Computed values

Im-3m Ta(110) on P21/m HfS3(001) by r²SCAN+rVV10 (remark: this method failed a lab check: work of separation) -> work of separation 3.54 J/m²
MoS2 monolayer/Ag (100) by r²SCAN+rVV10 with HSE06 band edges (remark: this method failed a lab check: a barrier's change between two contacts, against spectra) -> electron barrier 0.412 eV, hole barrier 1.666 eV
monolayer TiS3 on Au(100) by r²SCAN+rVV10 -> unrelaxed work of separation 0.699 J/m², spacing 2.707 Å, work function of the contact 5.149 eV, change of vacuum level on adding the sheet -0.166 eV
monoclinic Y2GeO5 (10-1)/tetragonal HgCdTe2 (001) [zincblende (100)] stack by r²SCAN+rVV10 with HSE06 band edges -> valence offset (film less substrate) -2.47 eV, conduction offset (film less substrate) 2.96 eV
P63/mmc Tm(0001) on R-3m RbHoO2(0001) by r²SCAN+rVV10 -> shortest distance across 4.62 Å, interface dipole 2.04 eV
fcc Co (100) deposited on rhombohedral Sr3P2O8 (01-15) by r²SCAN+rVV10 -> shortest distance across 2.09 Å, interface dipole 1.24 eV
tetragonal CuAl2 (110) deposited on rhombohedral InGaZnO4 (11-20) by r²SCAN+rVV10 (remark: this method failed a lab check: work of separation) -> work of separation 1.96 J/m²
perovskite YScO3 (110) deposited on hexagonal MoN (11-20) by r²SCAN+rVV10 (remark: an idealized interface; this method failed its lab check) -> inverse interface capacitance with frozen ions -0.6 m²/F, added equivalent oxide thickness with frozen ions -0.2 Å
P4/mmm NbRu(110) on Cmcm InPO4(010) by r²SCAN+rVV10 with HSE06 band edges (remark: this method failed a lab check: a barrier's change between two metals on one substrate) -> electron barrier 2.00 eV, hole barrier 2.52 eV
Pm-3n Nb3Sn(111) on P-3m1 TiSe2(0001) by r²SCAN+rVV10 -> work of separation 1.85 J/m², shortest distance across 2.51 Å, contact potential -1.79 eV
SiGe (90.625% Ge)–AlGaAs (25% Al) heterointerface on a (110) Al0.25Ga0.75As substrate by HSE06 + SOC -> hole barrier from the first layer into the second 0.694 eV, calculated first layer's gap 0.732 eV, calculated second layer's gap 1.620 eV
orthorhombic Ru4Si3 (001) deposited on rhombohedral Ni3S2 (10-11) by r²SCAN+rVV10 -> work of separation 2.54 J/m², shortest distance across 2.26 Å, contact potential -0.14 eV